r2SCAN shifted to the HSE06 gap run on CuZnF4 (Cmmm) finished: refractive index at 589 nm (along a) = 1.52, refractive index at 589 nm (along b) = 1.57, refractive index at 589 nm (along c) = 1.55
r2SCAN+rVV10 shifted to the HSE06 gap run on BSeF (Pm) finished: refractive index at 589 nm (perpendicular to the ab plane) = 1.96, refractive index at 589 nm (along a) = 2.13, refractive index at 589 nm (along b) = 2.38